First-principles data

## SiC (space group F-43m, No. 216), Sn_Si at the (110) APB, translated along the interface relative to the ideal geometry, total charge 0
HSE06 on r2SCAN geometries results
remark: not checked against measurements; the reference site may not be converged
segregation energy (on the site nearest the fault plane, negative if bound): -0.029 eV
segregation energy (on the lowest site near the fault, negative if bound): -0.208 eV

## Rh (space group Fm-3m, No. 225), substitutional Sb on the Rh site at the (111) intrinsic stacking fault
PBEsol on r2SCAN geometries results
remark: not checked against measurements
segregation energy (on the site nearest the fault plane, negative if bound): -0.094 eV

## Mo (space group Im-3m), In on Mo's site at the top of the slip by 1/2[11-1] on (112)
PBEsol on r2SCAN geometries results
remark: not checked against measurements
segregation energy (on the site nearest the fault plane, negative if bound): -0.744 eV

## GaN (space group F-43m), Sb on N's site at the intrinsic stacking fault on (111), charge 0
r2SCAN results
remark: not checked against measurements
segregation energy (on the site nearest the fault plane, negative if bound): 0.128 eV
segregation energy (on the lowest site near the fault, negative if bound): -0.025 eV
change in the fault energy per 1% of sites (estimated for a dilute random solution): 2.9 mJ/m²

## Ru (space group Fm-3m), Si on Ru's site at the coherent twin boundary on (111)
PBEsol on r2SCAN geometries results
remark: not checked against measurements; the reference site may not be converged
segregation energy (on the site nearest the fault plane, negative if bound): 0.036 eV
segregation energy (on the lowest site near the fault, negative if bound): -0.032 eV

## Cu (space group Fm-3m, No. 225), Pt_Cu at the ESF on the (111) plane
PBEsol on r2SCAN geometries results
remark: not checked against measurements
segregation energy (on the site nearest the fault plane, negative if bound): 0.012 eV
segregation energy (on the lowest site near the fault, negative if bound): 0.001 eV

## AlP (space group F-43m, No. 216), substitutional Si on the P site at the (111) intrinsic stacking fault, q = -1
HSE06 on r2SCAN geometries (VASP) results
remark: not checked against measurements; uncertain by about 0.005 eV from the potential step across the fault
segregation energy (on the site nearest the fault plane, negative if bound, from the side of the polar fault on which the guest's energy is lower): 0.014 eV
segregation energy (on the lowest site near the fault, negative if bound, from the side of the polar fault on which the guest's energy is lower): -0.010 eV

## NiAl (space group Pm-3m, No. 221), Ge_Al at the (112) APB, R = 1/2[11-1]
r2SCAN results
remark: not checked against measurements
segregation energy (on the site nearest the fault plane, negative if bound): -0.221 eV

## CdTe (space group F-43m, No. 216), substitutional As on the Te site at the (111) intrinsic stacking fault, q = -1
PBEsol on r2SCAN geometries results
remark: not checked against measurements
segregation energy (on the site nearest the fault plane, negative if bound, from the side of the polar fault on which the guest's energy is lower): 0.028 eV
segregation energy (on the lowest site near the fault, negative if bound, from the side of the polar fault on which the guest's energy is lower): 0.009 eV

## TiN (space group Fm-3m, No. 225), substitutional Fe on the Ti site at the maximum of the generalized stacking fault energy (GSFE) curve for 1/2[1-10] slip on the (110) plane
RPBE on r2SCAN geometries results
remark: not checked against measurements
segregation energy (on the site nearest the fault plane, negative if bound): -0.573 eV

## Sb in place of one Si atom 3.1 Å below the Ni-terminated δ-Ni2Si(100) surface, axes b < a < c
RPBE on rescaled rev-vdW-DF2 geometries results
remark: the same calculation in rev-vdW-DF2 missed its lab check on pure metals
segregation energy (from the like site 3.5 Å deep, negative if this site is favored): -0.01 eV

## InSb (space group F-43m), Ga on In's site at the intrinsic stacking fault on (111), charge 0
HSE06 on r2SCAN geometries (VASP) results
remark: not checked against measurements
segregation energy (on the site nearest the fault plane, negative if bound): 0.018 eV
segregation energy (on the lowest site near the fault, negative if bound): 0.006 eV